Computed values

- Sr2HfTiO6 (I4/m), (100) surface, 11.3 Å film: DFT-PBE E$_{vac}$ − E$_{CBM}$ 3.14 eV
- CuZnO$_{2}$, film with its surfaces parallel to the (110) planes, about 8 Å thick ({110} on the underlying tetragonal axes): optB88-vdW E$_{vac}$ − E$_{CBM}$ 4.58 eV
- HfNbNO$_{3}$(100) surface (P2$_{1}$), 14.9 Å film: DFT-r2SCAN E$_{vac}$ − E$_{CBM}$ 4.36 eV
- GaAl$_{2}$AsSb$_{2}$(010) surface (Imm2), 6.4 Å film: DFT-PBEsol E$_{vac}$ − E$_{CBM}$ 4.69 eV
- As$_{2}$Se$_{3}$, Se$_\text{As}^{0}$ in a sheet, 30-atom cell: HSE06@PBE (remark: doubtful) E$_{vac}$ − E$_{CBM}$ 4.25 eV
- Mg$_{2}$ZnCl$_{6}$, Se$_\text{Cl}$ (next to 1 Mg and 2 Zn) in a sheet, 1 in 18: HSE06@PBE (remark: doubtful) E$_{vac}$ − E$_{CBM}$ 6.30 eV
- 4H-SiC (P63mc), (10-10) surface, 10.7 Å film, hydrogen-capped: HSE06@PBE E$_{vac}$ − E$_{CBM}$ 2.03 eV
- BaTlSiH (P3m1), (11-20) surface, 9.0 Å film: HSE06@PBE E$_{vac}$ − E$_{CBM}$ 3.15 eV
- beta-Sn$_{3}$N$_{4}$(0001) surface (P6$_{3}$/m), 8.6 Å film: BLYP E$_{vac}$ − E$_{CBM}$ 5.49 eV
- BiSbSeTe$_{2}$ (R3m), freestanding sheet, 3 layers: r2SCAN+D3(BJ) (remark: doubtful) E$_{vac}$ − E$_{CBM}$ 4.36 eV
- InSb$_{3}$Te$_{6}$ (Cm), freestanding sheet, 2 layers: PBE+D3(BJ) (remark: doubtful) E$_{vac}$ − E$_{CBM}$ 4.53 eV
- MgScGaO$_{4}$(11$\bar{2}$0) surface (R3m), 8.2 Å film: DFT-r2SCAN (remark: doubtful: the cells may differ in a second way, such as a distortion that only some of them made, so their differences needn't come from the stated change) E$_{vac}$ − E$_{CBM}$ 2.30 eV
- hexagonal Rb3Sb (P63/mmc), (0001) surface, 16.7 Å film: HSE06@PBE E$_{vac}$ − E$_{CBM}$ 1.73 eV [observed: Rb3Sb (cubic): electron affinity = 1.2 eV (p-type)]
- Ga$_{3}$PAsSb(100) surface (Imm2), 4.1 Å film: DFT-PBE E$_{vac}$ − E$_{CBM}$ 3.88 eV
- MgCdF$_{4}$(100) surface (Cmmm), 13.9 Å film: DFT (LDA) E$_{vac}$ − E$_{CBM}$ 5.55 eV
- wurtzite GaAs(11$\bar{2}$0) surface (P6$_{3}$mc), 10.2 Å film: DFT-r2SCAN E$_{vac}$ − E$_{CBM}$ 3.79 eV [observed: GaAs (cubic, F-43m): electron affinity = 4.07 eV]